Relaxed structures from a DFT study of the reaction OH* + phenol → OPh* + H2O (surface group's replacement) on hydroxylated rutile SnO2(110), with 4.7 terminal OH and 4.7 bridging OH per nm²

They can include metastable forms and reference structures, such as a clean host or a free molecule. Learned potentials proposed many of the starting structures, and made any amorphous part.

A slab (C6H30O109Sn48), relaxed in r2SCAN+rVV10 with the first 90 atoms held:
193
Lattice="11.7086 0 0 4.0184 10.9974 0 0 0 30" pbc="T T F"
H 0.828 0.143 6.003
H 3.453 1.976 6.006
H 6.062 3.806 6
H 8.692 5.643 6.003
H 11.317 7.475 6.007
H 13.927 9.304 6.001
O 2.922 1.295 6.444
O 5.537 3.125 6.444
O 8.164 4.962 6.444
O 10.786 6.794 6.445
O 13.402 8.622 6.445
O 4.319 10.459 6.444
H 6.565 1.755 6.693
H 9.187 3.588 6.692
H 11.807 5.422 6.694
H 2.718 7.256 6.695
H 5.341 9.089 6.694
H 7.963 10.921 6.693
O 7.095 1.01 7.107
O 9.716 2.843 7.107
O 12.337 4.676 7.109
O 3.249 6.51 7.108
O 5.871 8.343 7.108
O 8.492 10.176 7.108
O 9.669 0.12 8.24
O 12.29 1.953 8.241
O 3.202 3.786 8.242
O 5.824 5.619 8.24
O 8.445 7.452 8.241
O 11.066 9.284 8.242
Sn 2.659 1.777 8.392
Sn 5.279 3.61 8.392
Sn 7.901 5.443 8.391
Sn 10.522 7.275 8.392
Sn 13.143 9.109 8.392
Sn 4.056 10.942 8.392
Sn 8.5 1.793 8.464
Sn 11.122 3.626 8.466
Sn 2.034 5.459 8.466
Sn 4.655 7.292 8.465
Sn 7.277 9.125 8.466
Sn 9.898 10.958 8.466
O 4.719 1.633 8.638
O 7.339 3.466 8.635
O 9.961 5.299 8.638
O 12.582 7.132 8.639
O 3.494 8.965 8.635
O 6.116 10.798 8.637
O 7.262 0.776 9.745
O 9.883 2.609 9.745
O 12.504 4.442 9.746
O 3.417 6.274 9.745
O 6.038 8.107 9.745
O 8.659 9.94 9.746
O 11.658 0.071 10.449
O 2.571 1.904 10.45
O 5.192 3.738 10.449
O 7.813 5.571 10.449
O 10.434 7.403 10.45
O 13.055 9.236 10.45
Sn 1.314 0.911 11.747
O 5.114 1.058 11.712
Sn 3.936 2.744 11.747
O 7.735 2.891 11.712
Sn 6.556 4.577 11.747
O 10.356 4.724 11.713
Sn 9.178 6.41 11.747
O 12.977 6.557 11.713
Sn 11.799 8.243 11.747
O 3.89 8.39 11.713
Sn 14.42 10.076 11.748
O 6.511 10.223 11.714
Sn 7.173 0.905 11.802
Sn 9.794 2.737 11.802
Sn 12.415 4.57 11.802
Sn 3.328 6.403 11.802
Sn 5.949 8.236 11.802
Sn 8.57 10.069 11.803
O 9.226 0.759 11.857
O 11.847 2.592 11.857
O 2.76 4.425 11.857
O 5.381 6.258 11.858
O 8.002 8.091 11.858
O 10.623 9.924 11.857
O 2.657 1.782 13.054
O 5.278 3.615 13.054
O 7.899 5.448 13.054
O 10.52 7.281 13.055
O 13.141 9.114 13.055
O 4.054 10.947 13.054
O 7.122 0.973 13.848
O 9.745 2.809 13.848
O 12.363 4.64 13.848
O 3.277 6.475 13.846
O 5.9 8.309 13.848
O 8.522 10.141 13.85
O 9.644 0.164 15.048
O 12.264 1.998 15.046
O 3.174 3.829 15.045
O 5.796 5.665 15.043
O 8.417 7.496 15.041
O 11.037 9.329 15.047
Sn 11.696 0.02 15.101
Sn 2.608 1.852 15.103
Sn 5.228 3.686 15.1
Sn 7.85 5.518 15.1
Sn 10.47 7.35 15.099
Sn 13.091 9.184 15.097
Sn 5.843 0.013 15.164
O 4.666 1.699 15.188
Sn 8.466 1.846 15.152
O 7.287 3.532 15.19
Sn 11.087 3.679 15.159
O 9.909 5.364 15.187
Sn 13.706 5.51 15.15
O 12.529 7.197 15.19
Sn 4.621 7.346 15.152
O 3.443 9.03 15.187
Sn 7.244 9.177 15.153
O 6.065 10.863 15.195
O 7.214 0.852 16.45
O 3.364 6.348 16.444
O 9.833 2.68 16.452
O 12.455 4.519 16.455
O 5.985 8.192 16.454
O 8.597 10.013 16.463
O 13.009 9.303 17.15
O 11.62 0.14 17.16
O 2.521 1.97 17.163
O 5.139 3.814 17.154
O 7.761 5.652 17.154
O 10.379 7.475 17.154
O 5.061 1.121 18.231
O 7.688 2.953 18.262
O 10.307 4.787 18.255
O 12.934 6.618 18.278
O 3.833 8.451 18.252
O 6.46 10.276 18.341
Sn 1.283 0.962 18.448
Sn 3.908 2.79 18.437
Sn 6.527 4.622 18.433
Sn 9.145 6.459 18.439
Sn 11.768 8.29 18.427
Sn 14.383 10.128 18.425
Sn 7.12 0.978 18.508
Sn 9.745 2.809 18.509
Sn 12.363 4.641 18.517
Sn 3.28 6.468 18.494
Sn 5.894 8.3 18.509
Sn 8.53 10.141 18.528
O 5.354 6.294 18.641
O 10.609 9.962 18.633
O 9.197 0.8 18.655
O 11.826 2.632 18.655
O 2.735 4.465 18.669
O 7.965 8.133 18.69
O 2.694 1.742 19.804
O 5.314 3.574 19.793
O 7.928 5.413 19.775
O 10.554 7.251 19.785
O 13.17 9.081 19.79
O 4.064 10.92 19.799
H 3.222 1.013 20.24
H 5.851 2.824 20.2
H 11.073 6.504 20.213
H 13.697 8.343 20.208
H 4.569 10.176 20.228
H 8.444 4.702 20.25
O 6.823 1.447 20.45
O 9.526 3.292 20.454
O 12.081 5.118 20.463
O 3.071 6.973 20.454
O 5.466 8.658 20.48
O 8.397 10.689 20.461
H 4.76 8.033 20.731
H 6.203 0.795 20.818
H 9.014 2.625 20.931
H 11.5 4.459 20.874
H 2.598 6.284 20.941
H 8.237 9.944 21.072
H 6.691 8.579 21.594
O 7.559 8.562 22.073
H 5.797 6.605 22.402
C 7.837 7.286 22.457
C 6.829 6.333 22.597
H 9.93 7.698 22.61
C 9.161 6.943 22.72
C 7.153 5.035 22.971
H 6.364 4.297 23.068
C 9.472 5.644 23.097
C 8.473 4.681 23.22
H 10.505 5.382 23.297
H 8.723 3.669 23.514

A slab (C6H30O109Sn48), relaxed in r2SCAN+rVV10 with the first 90 atoms held:
193
Lattice="11.7086 0 0 4.0184 10.9974 0 0 0 30" pbc="T T F"
H 0.828 0.143 6.003
H 3.453 1.976 6.006
H 6.062 3.806 6
H 8.692 5.643 6.003
H 11.317 7.475 6.007
H 13.927 9.304 6.001
O 2.922 1.295 6.444
O 5.537 3.125 6.444
O 8.164 4.962 6.444
O 10.786 6.794 6.445
O 13.402 8.622 6.445
O 4.319 10.459 6.444
H 6.565 1.755 6.693
H 9.187 3.588 6.692
H 11.807 5.422 6.694
H 2.718 7.256 6.695
H 5.341 9.089 6.694
H 7.963 10.921 6.693
O 7.095 1.01 7.107
O 9.716 2.843 7.107
O 12.337 4.676 7.109
O 3.249 6.51 7.108
O 5.871 8.343 7.108
O 8.492 10.176 7.108
O 9.669 0.12 8.24
O 12.29 1.953 8.241
O 3.202 3.786 8.242
O 5.824 5.619 8.24
O 8.445 7.452 8.241
O 11.066 9.284 8.242
Sn 2.659 1.777 8.392
Sn 5.279 3.61 8.392
Sn 7.901 5.443 8.391
Sn 10.522 7.275 8.392
Sn 13.143 9.109 8.392
Sn 4.056 10.942 8.392
Sn 8.5 1.793 8.464
Sn 11.122 3.626 8.466
Sn 2.034 5.459 8.466
Sn 4.655 7.292 8.465
Sn 7.277 9.125 8.466
Sn 9.898 10.958 8.466
O 4.719 1.633 8.638
O 7.339 3.466 8.635
O 9.961 5.299 8.638
O 12.582 7.132 8.639
O 3.494 8.965 8.635
O 6.116 10.798 8.637
O 7.262 0.776 9.745
O 9.883 2.609 9.745
O 12.504 4.442 9.746
O 3.417 6.274 9.745
O 6.038 8.107 9.745
O 8.659 9.94 9.746
O 11.658 0.071 10.449
O 2.571 1.904 10.45
O 5.192 3.738 10.449
O 7.813 5.571 10.449
O 10.434 7.403 10.45
O 13.055 9.236 10.45
Sn 1.314 0.911 11.747
O 5.114 1.058 11.712
Sn 3.936 2.744 11.747
O 7.735 2.891 11.712
Sn 6.556 4.577 11.747
O 10.356 4.724 11.713
Sn 9.178 6.41 11.747
O 12.977 6.557 11.713
Sn 11.799 8.243 11.747
O 3.89 8.39 11.713
Sn 14.42 10.076 11.748
O 6.511 10.223 11.714
Sn 7.173 0.905 11.802
Sn 9.794 2.737 11.802
Sn 12.415 4.57 11.802
Sn 3.328 6.403 11.802
Sn 5.949 8.236 11.802
Sn 8.57 10.069 11.803
O 9.226 0.759 11.857
O 11.847 2.592 11.857
O 2.76 4.425 11.857
O 5.381 6.258 11.858
O 8.002 8.091 11.858
O 10.623 9.924 11.857
O 2.657 1.782 13.054
O 5.278 3.615 13.054
O 7.899 5.448 13.054
O 10.52 7.281 13.055
O 13.141 9.114 13.055
O 4.054 10.947 13.054
O 7.122 0.973 13.847
O 9.745 2.809 13.847
O 12.364 4.641 13.848
O 3.279 6.476 13.848
O 5.899 8.308 13.85
O 8.521 10.14 13.85
O 9.644 0.164 15.048
O 12.264 1.998 15.041
O 3.174 3.83 15.046
O 5.798 5.667 15.046
O 8.417 7.495 15.043
O 11.036 9.328 15.048
Sn 11.697 0.02 15.1
Sn 2.607 1.851 15.101
Sn 5.228 3.687 15.098
Sn 7.85 5.518 15.101
Sn 10.469 7.35 15.102
Sn 13.091 9.184 15.095
Sn 5.842 0.013 15.162
O 4.666 1.699 15.185
Sn 8.467 1.846 15.151
O 7.288 3.533 15.188
Sn 11.088 3.678 15.157
O 9.909 5.363 15.19
Sn 13.707 5.511 15.152
O 12.528 7.196 15.189
Sn 4.623 7.348 15.158
O 3.443 9.031 15.189
Sn 7.242 9.176 15.156
O 6.065 10.862 15.193
O 7.216 0.85 16.445
O 3.363 6.351 16.447
O 9.834 2.684 16.452
O 12.451 4.519 16.455
O 5.986 8.194 16.464
O 8.595 10.013 16.461
O 13.007 9.298 17.147
O 11.623 0.143 17.156
O 2.516 1.968 17.159
O 5.141 3.818 17.15
O 7.764 5.651 17.16
O 10.377 7.47 17.16
O 5.065 1.124 18.214
O 7.688 2.955 18.254
O 10.307 4.785 18.279
O 12.929 6.618 18.273
O 3.839 8.451 18.258
Sn 3.909 2.791 18.428
Sn 6.526 4.623 18.433
Sn 9.143 6.457 18.447
Sn 11.765 8.288 18.432
Sn 14.38 10.124 18.413
O 6.461 10.277 18.36
Sn 1.283 0.964 18.453
Sn 7.12 0.979 18.5
Sn 9.744 2.807 18.511
Sn 12.369 4.639 18.515
Sn 3.279 6.47 18.498
Sn 5.897 8.3 18.528
Sn 8.533 10.142 18.523
O 9.196 0.799 18.647
O 2.738 4.467 18.649
O 5.355 6.294 18.647
O 10.611 9.962 18.624
O 11.82 2.633 18.666
O 7.97 8.134 18.699
O 2.688 1.768 19.791
O 5.313 3.572 19.787
O 7.927 5.403 19.798
O 10.552 7.244 19.799
O 13.171 9.078 19.786
O 4.049 10.916 19.783
H 5.846 2.82 20.195
H 8.454 4.656 20.213
H 11.079 6.502 20.218
H 13.699 8.338 20.203
H 4.552 10.18 20.221
H 3.221 1.064 20.255
O 6.832 1.448 20.444
O 8.446 10.731 20.437
O 9.469 3.266 20.463
O 12.128 5.123 20.464
O 3.053 6.961 20.454
O 5.494 8.647 20.504
H 6.207 0.797 20.809
H 4.826 7.991 20.774
H 8.921 2.589 20.885
H 11.644 4.422 20.922
H 2.557 6.273 20.919
H 8.103 10.103 21.099
H 6.34 9.208 21.928
H 4.413 10.471 22.44
O 6.962 9.688 22.522
C 1.111 0.258 22.661
H 11.339 1.802 22.749
C 6.483 10.945 22.766
C 0.684 1.567 22.853
C 3.379 0.939 23.118
H 4.426 0.677 23.213
C 1.595 2.565 23.175
C 2.94 2.24 23.32
H 12.969 3.585 23.324
H 3.659 3.007 23.582

A slab (C6H30O109Sn48), relaxed in r2SCAN+rVV10 with the first 90 atoms held:
193
Lattice="11.7086 0 0 4.0184 10.9974 0 0 0 30" pbc="T T F"
H 0.828 0.143 6.003
H 3.453 1.976 6.006
H 6.062 3.806 6
H 8.692 5.643 6.003
H 11.317 7.475 6.007
H 13.927 9.304 6.001
O 2.922 1.295 6.444
O 5.537 3.125 6.444
O 8.164 4.962 6.444
O 10.786 6.794 6.445
O 13.402 8.622 6.445
O 4.319 10.459 6.444
H 6.565 1.755 6.693
H 9.187 3.588 6.692
H 11.807 5.422 6.694
H 2.718 7.256 6.695
H 5.341 9.089 6.694
H 7.963 10.921 6.693
O 7.095 1.01 7.107
O 9.716 2.843 7.107
O 12.337 4.676 7.109
O 3.249 6.51 7.108
O 5.871 8.343 7.108
O 8.492 10.176 7.108
O 9.669 0.12 8.24
O 12.29 1.953 8.241
O 3.202 3.786 8.242
O 5.824 5.619 8.24
O 8.445 7.452 8.241
O 11.066 9.284 8.242
Sn 2.659 1.777 8.392
Sn 5.279 3.61 8.392
Sn 7.901 5.443 8.391
Sn 10.522 7.275 8.392
Sn 13.143 9.109 8.392
Sn 4.056 10.942 8.392
Sn 8.5 1.793 8.464
Sn 11.122 3.626 8.466
Sn 2.034 5.459 8.466
Sn 4.655 7.292 8.465
Sn 7.277 9.125 8.466
Sn 9.898 10.958 8.466
O 4.719 1.633 8.638
O 7.339 3.466 8.635
O 9.961 5.299 8.638
O 12.582 7.132 8.639
O 3.494 8.965 8.635
O 6.116 10.798 8.637
O 7.262 0.776 9.745
O 9.883 2.609 9.745
O 12.504 4.442 9.746
O 3.417 6.274 9.745
O 6.038 8.107 9.745
O 8.659 9.94 9.746
O 11.658 0.071 10.449
O 2.571 1.904 10.45
O 5.192 3.738 10.449
O 7.813 5.571 10.449
O 10.434 7.403 10.45
O 13.055 9.236 10.45
Sn 1.314 0.911 11.747
O 5.114 1.058 11.712
Sn 3.936 2.744 11.747
O 7.735 2.891 11.712
Sn 6.556 4.577 11.747
O 10.356 4.724 11.713
Sn 9.178 6.41 11.747
O 12.977 6.557 11.713
Sn 11.799 8.243 11.747
O 3.89 8.39 11.713
Sn 14.42 10.076 11.748
O 6.511 10.223 11.714
Sn 7.173 0.905 11.802
Sn 9.794 2.737 11.802
Sn 12.415 4.57 11.802
Sn 3.328 6.403 11.802
Sn 5.949 8.236 11.802
Sn 8.57 10.069 11.803
O 9.226 0.759 11.857
O 11.847 2.592 11.857
O 2.76 4.425 11.857
O 5.381 6.258 11.858
O 8.002 8.091 11.858
O 10.623 9.924 11.857
O 2.657 1.782 13.054
O 5.278 3.615 13.054
O 7.899 5.448 13.054
O 10.52 7.281 13.055
O 13.141 9.114 13.055
O 4.054 10.947 13.054
O 7.122 0.974 13.848
O 9.742 2.81 13.847
O 12.362 4.643 13.847
O 3.278 6.477 13.847
O 5.9 8.307 13.849
O 8.521 10.14 13.849
O 9.643 0.166 15.043
O 12.263 1.999 15.042
O 3.174 3.83 15.042
O 5.795 5.664 15.043
O 8.419 7.495 15.047
O 11.038 9.328 15.048
Sn 11.696 0.02 15.101
Sn 2.607 1.852 15.102
Sn 5.227 3.686 15.1
Sn 7.848 5.518 15.099
Sn 13.708 5.512 15.149
Sn 10.471 7.35 15.099
Sn 13.093 9.186 15.098
Sn 5.844 0.013 15.159
O 4.665 1.699 15.188
Sn 8.465 1.846 15.155
O 7.286 3.531 15.19
Sn 11.086 3.678 15.155
O 9.908 5.365 15.191
O 12.529 7.198 15.192
Sn 4.621 7.346 15.158
O 3.443 9.031 15.187
Sn 7.243 9.177 15.156
O 6.064 10.864 15.192
O 12.453 4.519 16.449
O 3.362 6.345 16.449
O 7.214 0.849 16.452
O 9.83 2.685 16.453
O 5.988 8.186 16.457
O 8.607 10.011 16.455
O 11.61 0.148 17.157
O 2.514 1.981 17.161
O 5.135 3.816 17.155
O 7.756 5.645 17.153
O 10.385 7.472 17.161
O 13.008 9.313 17.152
O 5.062 1.124 18.229
O 3.83 8.45 18.243
O 7.685 2.956 18.27
O 10.303 4.791 18.262
O 12.925 6.618 18.273
O 6.465 10.286 18.284
Sn 1.281 0.959 18.445
Sn 3.903 2.791 18.437
Sn 6.518 4.625 18.437
Sn 9.138 6.459 18.429
Sn 11.773 8.295 18.423
Sn 14.389 10.128 18.436
Sn 7.12 0.977 18.511
Sn 9.741 2.811 18.512
Sn 12.365 4.639 18.504
Sn 3.279 6.475 18.503
Sn 5.897 8.31 18.518
Sn 8.52 10.148 18.514
O 9.197 0.801 18.663
O 11.822 2.636 18.659
O 2.73 4.467 18.671
O 5.352 6.3 18.651
O 7.979 8.136 18.672
O 10.603 9.958 18.654
O 2.688 1.742 19.8
O 5.306 3.574 19.793
O 7.916 5.426 19.783
O 10.566 7.234 19.813
O 13.169 9.073 19.792
O 4.082 10.903 19.795
H 3.211 1.005 20.234
H 5.841 2.827 20.205
H 8.433 4.712 20.25
H 11.108 6.455 20.177
H 13.7 8.329 20.205
H 4.609 10.141 20.201
O 5.549 8.772 20.45
O 8.353 10.692 20.447
O 6.825 1.445 20.453
O 9.518 3.292 20.46
O 12.059 5.123 20.453
O 3.034 6.968 20.455
H 6.213 0.792 20.83
H 4.983 8.085 20.835
H 9 2.619 20.923
H 11.491 4.447 20.854
H 2.55 6.273 20.922
H 8.201 9.934 21.037
H 9.691 8.074 21.35
O 8.927 8.32 21.898
H 10.251 6.06 22.362
C 8.423 7.186 22.476
C 9.205 6.049 22.653
H 6.515 8.103 22.756
C 7.098 7.201 22.897
C 8.64 4.907 23.21
H 9.252 4.022 23.338
C 6.547 6.057 23.455
C 7.308 4.901 23.605
H 5.51 6.066 23.77
H 6.87 4.009 24.035

A slab (C6H30O109Sn48), relaxed in r2SCAN+rVV10 with the first 90 atoms held:
193
Lattice="11.7086 0 0 4.0184 10.9974 0 0 0 30" pbc="T T F"
H 0.828 0.143 6.003
H 3.453 1.976 6.006
H 6.062 3.806 6
H 8.692 5.643 6.003
H 11.317 7.475 6.007
H 13.927 9.304 6.001
O 2.922 1.295 6.444
O 5.537 3.125 6.444
O 8.164 4.962 6.444
O 10.786 6.794 6.445
O 13.402 8.622 6.445
O 4.319 10.459 6.444
H 6.565 1.755 6.693
H 9.187 3.588 6.692
H 11.807 5.422 6.694
H 2.718 7.256 6.695
H 5.341 9.089 6.694
H 7.963 10.921 6.693
O 7.095 1.01 7.107
O 9.716 2.843 7.107
O 12.337 4.676 7.109
O 3.249 6.51 7.108
O 5.871 8.343 7.108
O 8.492 10.176 7.108
O 9.669 0.12 8.24
O 12.29 1.953 8.241
O 3.202 3.786 8.242
O 5.824 5.618 8.24
O 8.445 7.452 8.241
O 11.066 9.284 8.242
Sn 2.659 1.777 8.392
Sn 5.279 3.61 8.392
Sn 7.901 5.443 8.391
Sn 10.522 7.275 8.392
Sn 13.143 9.109 8.392
Sn 4.056 10.942 8.392
Sn 8.5 1.793 8.464
Sn 11.122 3.626 8.466
Sn 2.034 5.459 8.466
Sn 4.655 7.292 8.465
Sn 7.277 9.125 8.466
Sn 9.898 10.958 8.466
O 4.719 1.633 8.638
O 7.339 3.466 8.635
O 9.961 5.299 8.638
O 12.582 7.132 8.638
O 3.494 8.965 8.635
O 6.116 10.798 8.637
O 7.262 0.776 9.745
O 9.883 2.609 9.745
O 12.504 4.442 9.746
O 3.417 6.274 9.746
O 6.038 8.107 9.745
O 8.659 9.94 9.746
O 11.658 0.071 10.449
O 2.571 1.904 10.45
O 5.192 3.738 10.449
O 7.813 5.57 10.449
O 10.434 7.403 10.45
O 13.056 9.236 10.45
Sn 1.314 0.911 11.747
O 5.114 1.058 11.712
Sn 3.936 2.744 11.747
O 7.735 2.891 11.712
Sn 6.556 4.577 11.747
O 10.356 4.724 11.713
Sn 9.178 6.41 11.747
O 12.977 6.557 11.713
Sn 11.799 8.243 11.747
O 3.89 8.39 11.713
Sn 14.42 10.076 11.748
O 6.511 10.223 11.714
Sn 7.173 0.904 11.802
Sn 9.794 2.737 11.802
Sn 12.415 4.57 11.802
Sn 3.328 6.403 11.802
Sn 5.949 8.236 11.802
Sn 8.57 10.069 11.802
O 9.226 0.759 11.857
O 11.847 2.592 11.857
O 2.76 4.425 11.858
O 5.381 6.258 11.858
O 8.002 8.091 11.858
O 10.623 9.924 11.857
O 2.657 1.782 13.054
O 5.278 3.615 13.054
O 7.899 5.448 13.054
O 10.52 7.28 13.054
O 13.141 9.114 13.054
O 4.054 10.947 13.054
O 7.122 0.973 13.848
O 9.746 2.808 13.848
O 12.364 4.64 13.848
O 3.277 6.475 13.846
O 5.9 8.309 13.848
O 8.522 10.141 13.85
O 9.645 0.164 15.047
O 12.265 1.997 15.046
O 3.175 3.829 15.046
O 5.797 5.665 15.043
O 8.418 7.496 15.041
O 11.038 9.328 15.047
Sn 11.697 0.019 15.1
Sn 2.608 1.851 15.102
Sn 5.229 3.686 15.099
Sn 7.85 5.518 15.1
Sn 10.47 7.35 15.099
Sn 13.092 9.184 15.096
Sn 5.843 0.012 15.164
O 4.666 1.699 15.187
Sn 8.466 1.845 15.152
O 7.288 3.532 15.19
Sn 11.088 3.678 15.159
O 9.909 5.363 15.187
Sn 13.707 5.51 15.15
O 12.529 7.197 15.19
Sn 4.622 7.346 15.152
O 3.444 9.03 15.187
Sn 7.245 9.177 15.153
O 6.065 10.862 15.195
O 7.215 0.851 16.449
O 3.364 6.348 16.444
O 9.833 2.68 16.451
O 12.455 4.519 16.456
O 5.985 8.191 16.454
O 8.597 10.013 16.463
O 13.01 9.303 17.15
O 11.621 0.139 17.16
O 2.522 1.969 17.162
O 5.139 3.814 17.153
O 7.761 5.652 17.153
O 10.379 7.475 17.154
O 5.062 1.121 18.229
O 7.689 2.952 18.261
O 10.307 4.786 18.257
O 12.935 6.618 18.278
O 3.835 8.45 18.253
O 6.46 10.275 18.342
Sn 1.284 0.962 18.448
Sn 3.909 2.79 18.437
Sn 6.528 4.621 18.431
Sn 9.146 6.459 18.44
Sn 11.768 8.29 18.426
Sn 14.384 10.127 18.426
Sn 7.121 0.978 18.507
Sn 9.745 2.809 18.509
Sn 12.364 4.641 18.518
Sn 3.281 6.467 18.494
Sn 5.895 8.299 18.509
Sn 8.53 10.141 18.528
O 5.354 6.293 18.64
O 10.61 9.962 18.633
O 9.198 0.799 18.655
O 11.826 2.632 18.656
O 2.735 4.464 18.669
O 7.966 8.133 18.691
O 2.696 1.742 19.803
O 5.315 3.573 19.792
O 7.928 5.413 19.775
O 10.555 7.252 19.784
O 13.17 9.08 19.79
O 4.064 10.919 19.8
H 3.226 1.012 20.237
H 5.852 2.822 20.198
H 8.444 4.7 20.249
H 11.073 6.507 20.216
H 13.697 8.342 20.208
H 4.568 10.176 20.23
O 6.824 1.448 20.449
O 9.522 3.289 20.454
O 12.084 5.119 20.464
O 3.072 6.97 20.454
O 5.469 8.65 20.482
O 8.398 10.697 20.458
H 4.762 8.026 20.732
H 6.202 0.796 20.816
H 9.009 2.619 20.927
H 11.504 4.462 20.878
H 2.598 6.281 20.939
H 8.227 9.957 21.073
H 6.686 8.582 21.595
O 7.553 8.596 22.078
H 5.873 6.568 22.418
C 7.883 7.333 22.465
C 6.915 6.34 22.612
H 9.958 7.831 22.606
C 9.221 7.046 22.725
C 7.294 5.06 22.996
H 6.537 4.291 23.102
C 9.587 5.764 23.11
C 8.629 4.762 23.243
H 10.631 5.547 23.309
H 8.922 3.764 23.545

A slab (C6H28O108Sn48), relaxed in r2SCAN+rVV10 with the first 90 atoms held:
190
Lattice="11.7086 0 0 4.0184 10.9974 0 0 0 30" pbc="T T F"
H 0.828 0.143 6.003
H 3.453 1.976 6.006
H 6.062 3.806 6
H 8.692 5.643 6.003
H 11.317 7.475 6.007
H 13.927 9.304 6.001
O 2.922 1.295 6.444
O 5.537 3.125 6.444
O 8.164 4.962 6.444
O 10.786 6.794 6.445
O 13.402 8.622 6.445
O 4.319 10.459 6.444
H 6.565 1.755 6.693
H 9.187 3.588 6.692
H 11.807 5.422 6.694
H 2.718 7.256 6.695
H 5.341 9.089 6.694
H 7.963 10.921 6.693
O 7.095 1.01 7.107
O 9.716 2.843 7.107
O 12.337 4.676 7.109
O 3.249 6.51 7.108
O 5.871 8.343 7.108
O 8.492 10.176 7.108
O 9.669 0.12 8.24
O 12.29 1.953 8.241
O 3.202 3.786 8.242
O 5.824 5.619 8.24
O 8.445 7.452 8.241
O 11.066 9.284 8.242
Sn 2.659 1.777 8.392
Sn 5.279 3.61 8.392
Sn 7.901 5.443 8.391
Sn 10.522 7.275 8.392
Sn 13.143 9.109 8.392
Sn 4.056 10.942 8.392
Sn 8.5 1.793 8.464
Sn 11.122 3.626 8.466
Sn 2.034 5.459 8.466
Sn 4.655 7.292 8.465
Sn 7.277 9.125 8.466
Sn 9.898 10.958 8.466
O 4.719 1.633 8.638
O 7.339 3.466 8.635
O 9.961 5.299 8.638
O 12.582 7.132 8.639
O 3.494 8.965 8.635
O 6.116 10.798 8.637
O 7.262 0.776 9.745
O 9.883 2.609 9.745
O 12.504 4.442 9.746
O 3.417 6.274 9.745
O 6.038 8.107 9.745
O 8.659 9.94 9.746
O 11.658 0.071 10.449
O 2.571 1.904 10.45
O 5.192 3.738 10.449
O 7.813 5.571 10.449
O 10.434 7.403 10.45
O 13.055 9.236 10.45
Sn 1.314 0.911 11.747
O 5.114 1.058 11.712
Sn 3.936 2.744 11.747
O 7.735 2.891 11.712
Sn 6.556 4.577 11.747
O 10.356 4.724 11.713
Sn 9.178 6.41 11.747
O 12.977 6.557 11.713
Sn 11.799 8.243 11.747
O 3.89 8.39 11.713
Sn 14.42 10.076 11.748
O 6.511 10.223 11.714
Sn 7.173 0.905 11.802
Sn 9.794 2.737 11.802
Sn 12.415 4.57 11.802
Sn 3.328 6.403 11.802
Sn 5.949 8.236 11.802
Sn 8.57 10.069 11.803
O 9.226 0.759 11.857
O 11.847 2.592 11.857
O 2.76 4.425 11.857
O 5.381 6.258 11.858
O 8.002 8.091 11.858
O 10.623 9.924 11.857
O 2.657 1.782 13.054
O 5.278 3.615 13.054
O 7.899 5.448 13.054
O 10.52 7.281 13.055
O 13.141 9.114 13.055
O 4.054 10.947 13.054
O 7.12 0.977 13.847
O 9.742 2.81 13.845
O 12.367 4.644 13.846
O 5.898 8.308 13.85
O 8.518 10.14 13.85
O 3.279 6.475 13.851
O 9.641 0.165 15.04
O 12.262 1.996 15.043
O 3.176 3.833 15.045
O 5.797 5.664 15.043
O 8.416 7.497 15.043
O 11.039 9.331 15.045
Sn 11.694 0.019 15.101
Sn 2.606 1.854 15.098
Sn 5.229 3.686 15.1
Sn 11.087 3.679 15.148
Sn 7.849 5.519 15.099
Sn 10.47 7.353 15.099
Sn 13.093 9.185 15.101
Sn 5.843 0.013 15.155
O 4.666 1.7 15.19
Sn 8.464 1.845 15.152
O 7.287 3.532 15.191
O 9.908 5.365 15.191
Sn 13.71 5.515 15.16
O 12.529 7.199 15.187
Sn 4.622 7.345 15.158
O 3.443 9.03 15.193
Sn 7.239 9.177 15.159
O 6.063 10.864 15.191
O 9.832 2.681 16.446
O 12.454 4.509 16.444
O 7.211 0.849 16.45
O 3.368 6.359 16.462
O 5.984 8.182 16.462
O 8.606 10.013 16.455
O 11.604 0.138 17.157
O 2.522 1.978 17.152
O 5.139 3.82 17.156
O 7.755 5.653 17.156
O 10.375 7.488 17.154
O 13.014 9.309 17.158
O 12.913 6.615 18.223
O 5.063 1.124 18.256
O 7.684 2.953 18.258
O 10.305 4.784 18.254
O 3.854 8.457 18.323
O 6.456 10.281 18.261
Sn 1.28 0.965 18.426
Sn 3.902 2.796 18.435
Sn 6.523 4.626 18.436
Sn 9.149 6.458 18.429
Sn 11.768 8.292 18.435
Sn 14.385 10.126 18.45
Sn 7.121 0.977 18.507
Sn 9.744 2.808 18.5
Sn 12.364 4.644 18.498
Sn 3.269 6.475 18.524
Sn 5.903 8.306 18.527
Sn 8.519 10.144 18.511
O 2.73 4.463 18.649
O 9.197 0.803 18.661
O 11.82 2.638 18.651
O 5.357 6.307 18.688
O 7.974 8.129 18.686
O 10.596 9.967 18.656
O 2.685 1.744 19.788
O 5.31 3.577 19.792
O 7.952 5.385 19.784
O 10.55 7.24 19.79
O 13.169 9.068 19.795
O 4.076 10.942 19.794
H 3.221 1.002 20.201
H 5.84 2.831 20.206
H 8.487 4.63 20.188
H 11.08 6.496 20.205
H 13.691 8.3 20.204
H 4.631 10.213 20.206
O 12.106 5.129 20.447
O 2.889 6.927 20.441
O 6.862 1.463 20.455
O 9.481 3.291 20.451
O 5.706 8.944 20.481
O 8.279 10.648 20.455
H 2.335 6.242 20.845
H 6.329 0.786 20.896
H 8.947 2.612 20.888
H 11.594 4.444 20.898
H 7.736 9.982 20.899
H 6.749 6.621 21.23
C 5.408 8.249 21.621
C 6.025 7.039 21.918
H 4.021 9.752 22.286
C 4.494 8.803 22.517
C 5.699 6.37 23.091
H 6.176 5.421 23.309
C 4.182 8.129 23.689
C 4.774 6.905 23.979
H 3.466 8.564 24.377
H 4.521 6.379 24.89
